Simulation summary

At the r2SCAN+rVV10 level, LiGe3N4 (space group Pbca) shows an energy of formation of -0.40 eV per atom.